crystal; space group; method; mh* (harmonic average over directions) [m_e]
Cs₂CdPb; Cmcm; EV93; 0.855